Calculations on the formation of Hhfac* and NH2NH* from hfac* and N2H4* on Ru(0001) (Hhfac: hexafluoroacetylacetone (enol), hfac: hexafluoroacetylacetonate) with optB88-vdW//rev-vdW-DF2 (remark: not checked against measurements) yield a surface reaction energy ΔE, each adsorbate in its own cell of -0.25 eV. With optB88-vdW//r2SCAN+rVV10, we obtain for the reaction O-H* + SiMe2(nBu)(NMe2) → O-SiMe2(nBu)* + HNMe2 (SiMe2(nBu)(NMe2) = butyl(dimethylamino)dimethylsilane) on amorphous Al2O3 surface bearing 7.2 OH groups per nm² (2.22 nm² of surface per supercell) (remark: not checked against measurements; one patch of a glass that a learned potential made; the slab has a lower form) an energy change of reaction from isolated reactants to adsorbed products of -1.78 eV, an overall energy change of reaction from isolated reactants to isolated products of -1.29 eV and a product desorption energy of 0.49 eV. Calculations on splitting of MoO(C2H5)Cl2* into co-products MoOCl2* and C2H5* on the (110) face of molybdenum with optB88-vdW//rev-vdW-DF2 (remark: this method puts whole depositions too far uphill) yield a surface reaction energy ΔE, each adsorbate in its own cell of -0.26 eV. With rev-vdW-DF2, we obtain for H loss from CHOH* to give COH* and H* on Si-terminated C49-TiSi2(021) (a axis shortest, b axis longest) (remark: not checked against measurements) a surface reaction energy ΔE, each adsorbate in its own cell of -0.01 eV.